LaRh2In (P63/mmc)
functional: DFT-r2SCAN
principal EFG component V_zz at the La site: -7.26 ×10²¹ V/m²
EFG asymmetry (La): 0.00
magnitude of the La quadrupole coupling constant: 36.1 MHz
highest ν_NQR(La): 7.75 MHz
principal EFG component V_zz at the Rh site: 0.81 ×10²¹ V/m²
EFG asymmetry (Rh): 0.00

HfPtGa (P-62m)
functional: DFT-r2SCAN
volume-normalized absorption cross section of a small nanosphere in water (400–700 nm): 11 μm²/μm³
volume-normalized absorption cross section of a small nanosphere in water (700–1350 nm): 4.3 μm²/μm³

Ti₆Sn₂C (P-3m1)
functional: DFT-r2SCAN
N(E_F) with SOC: 0.57 per eV per atom

Tl₃PdF₆ (I4/m)
functional: DFT-r2SCAN
in-plane (ab) hole effective mass: 2.2 m0
hole mass parallel to the c-axis: 0.49 m0

V4Ru5Pd (P4/mmm)
functional: DFT-r2SCAN
V 3d orbital occupancy per atom: 3.8
V 3d-band center vs. E_F (occupied states): -2.91 eV
Ru 4d orbital occupancy per atom: 7.3
Ru 4d-band center vs. E_F (occupied states): -3.40 eV
Pd 4d orbital occupancy per atom: 9.3
Pd 4d-band center vs. E_F (occupied states): -2.80 eV

Rb5CoO2Se (P4/mmm)
functional: r²SCAN+rVV10
electron effective mass in the ab plane: 0.90 m0
effective electron mass in the c direction: 1.3 m0

Cs₄Sr₃Br₁₀ (I4/mmm)
functional: r²SCAN+rVV10
electron effective mass m*: 0.39 m0

Rb₃Y₂PuSe₆ (C2/m)
functional: r²SCAN+rVV10
V/N: 30.7 Å³/atom